With DFT (r2SCAN), we obtain for K2NaH2F [Cm] a hole effective mass (harmonic mean over directions) of 4.212 m0, a Γ-point frequency of the computational cell's topmost phonon branch of 912.2 1/cm and a mixing enthalpy with respect to P-3m1 K3H2F and P-3m1 Na3H2F of 36.80 meV atom⁻¹.

Calculations on Ca3Ag2Ga [P4/mmm] with MACE-MPA-0 (machine-learned potential) (remark: without LO-TO splitting) yield a highest optical phonon frequency at Γ of 159 1/cm.

Calculations on CuAl5 [Pmmm] with optPBE-vdW yield a min. optical phonon freq. at Γ (imag. as negative) of 84.38 1/cm.

With hybrid DFT (HSE06), we obtain for Ga5AlN4Sb2 [Pmm2] a mean atomic volume of 15.5 Å^3/atom.

With hybrid DFT (HSE06), we obtain for Rh2B3 [P6_3/mmc] a mean atomic volume of 9.6 Å^3/atom.

Calculations on NiAgCu2 [P4mm] with EAM (force field) yield a bulk elastic modulus of 113 GPa.

Calculations on Mn3CdN [Pm-3m] (on the lattice of Mn3ZnN) with PET-OMat-S (machine-learned potential) yield a min. optical phonon freq. at Γ (imag. as negative) of 166.4 1/cm.

With hybrid DFT (HSE06), we obtain for WNiB [Cmcm] (with the lattice vectors of TaNiB) a calculated Eg of 0.00 eV.

Calculations on SrPtAgGe2 [I-4m2] with hybrid DFT (HSE06) yield a bulk elastic modulus of 84 GPa.

With SCAN+rVV10, we obtain for CsClF6 [R-3m] (uniaxial strain ∥ [11-20]: +2%) an E_strained − E_unstrained of 0.067 meV atom⁻¹ and a uniaxial stress (tension positive) of 0.298 GPa.

With rVV10, we obtain for uzonite (As4S5) a calculated Eg of 1.42 eV.

Calculations on Ag2Al7 [P-31m] with HISS (remark: doubtful) yield a density of states N(E) averaged over approximately EF ± 0.2 eV of 0.245 states/eV per atom.

Calculations on Mg2SSe [I-42d] ((001)-plane biaxial strain: -2%) with PET-OMAD-S+D3(BJ) (machine-learned potential) yield a mean atomic volume of 23.2 Å^3/atom.

Calculations on SrSnV2O8 [P-3m1] with CAM-B3LYP+SOC yield a calculated lowest direct bandgap of 8.163 eV.

Calculations on L12 PtCu3 (+3% [110] uniaxial strain, lateral dimensions fixed) with PET-OMAD-S (machine-learned potential) (remark: without LO-TO splitting) yield a highest optical phonon frequency at Γ of 222 1/cm.

Calculations on ZrNb2N3 [P4/nmm] with rev-vdW-DF2 yield a density of states N(E) averaged over approximately EF ± 0.4 eV of 0.417 states/eV per atom.

With DFT (r2SCAN), we obtain for Ti2AlN [P63/mmc] (+2% uniaxial strain along [1-100], other dimensions held) a ⟨dNN⟩ of 2.270 Å, a shortest Ti–neighbor distance in the first coordination shell of 2.081 Å and a longest Ti–X distance (X = first-shell neighbor) of 2.101 Å.

With DFT (PBEsol), we obtain for ZrTi3Au4 [P4mm] a density of states N(E) averaged over approximately EF ± 0.2 eV of 0.541 states/eV per atom, a polycrystalline shear modulus in the Voigt-Reuss-Hill approximation of 68.93 GPa, a modulus of elasticity (Hill average) of 180.2 GPa, a single-crystal elastic constant C11 of 277.1 GPa, a single-crystal elastic constant C12 of 60.83 GPa and a single-crystal elastic constant C13 of 125.8 GPa.

With TM, we obtain for Mg2NiAg3 [R-3m] (with the lattice vectors of Mg2NiCu3) a calculated Eg of 0.00 eV.

Calculations on YAg2GaS4 [I-4] with r2SCAN+D3(BJ)-ATM yield a mean atomic volume of 23.8 Å^3/atom.

With DFT (PBEsol), we obtain for LuAgSe2 [P2/m] a mean atomic volume of 24.3 Å^3/atom.

Calculations on LaPbSbO6 [P312] with PET-MAD-S 1.6 (machine-learned potential) (remark: without LO-TO splitting) yield a highest optical phonon frequency at Γ of 656 1/cm.

Calculations on Li2ZnGeS4 [I-42m] (with the lattice vectors of Li2ZnGeSe4) with DFT (PBEsol) yield a calculated Eg of 1.56 eV. In the lab, unstrained Li2ZnGeS4 (β, monoclinic, Pc) shows a band gap of 3.49 eV.

Calculations on CaLa2Ga3 [P4/mmm] (uniaxial strain ∥ [001]: +1.2%) with BEEF-vdW yield a density of states N(E) averaged over approximately EF ± 0.2 eV of 0.818 states/eV per atom, an E_strained − E_unstrained of 0.554 meV atom⁻¹ and a uniaxial stress (tension positive) of 0.350 GPa.

With DFT (r2SCAN), we obtain for K3Ta2NbO9 [Cmmm] a CBM effective mass of 0.43 m0.

Calculations on Pd5Al [C2/m] (on the lattice of Pd5Sn) with DFT (r2SCAN) yield a ⟨dNN⟩ of 2.775 Å and an average of the 12 shortest interatomic distances from the Al site of 2.799 Å.

With HISS+SOC, we obtain for AuSnSb [F-43m] a min. optical phonon freq. at Γ (imag. as negative) of 80.16 1/cm.

With LAK, we obtain for Ir4CuPd5 [P2/m] (remark: doubtful: it includes the strain energy of another functional's geometry) a mixing enthalpy with respect to R-3m Ir2Pd3 and R-3m Ir2Cu3 of -15.58 meV atom⁻¹.

With DFT (r2SCAN), we obtain for WCo2Cu [I4/mmm] (with the lattice vectors of WRh2Cu) a magnetic moment per atom of 0.66 Bohr magnetons per atom.

Calculations on CsCN [Pmmn] with DFT (r2SCAN) yield a crystallographic density Dx of 2.798 g/cm³, a ⟨dNN⟩ of 1.852 Å, a length of lattice vector a of 4.814 Å, a b-axis lattice constant of 6.836 Å, a cell parameter along the c axis of 5.731 Å and an average of the 8 shortest interatomic distances from the Cs site of 3.393 Å. In the lab, CsCN (Pm-3m) shows a density of 3.34 g/cm³.

Calculations on CuBiW2O8 [P1] ((001)-plane biaxial strain: -0.5%) with DFT (PBEsol) (remark: doubtful) yield a ⟨ε∞⟩ of 6.703 and an isotropically averaged refractive index n(λ → ∞) of 2.589.

Calculations on NiAu3 [P4/mmm] (-4.5% biaxial strain in the (001) plane, other dimensions held) with hybrid DFT (HSE06) (remark: without LO-TO splitting) yield a highest optical phonon frequency at Γ of 256 1/cm.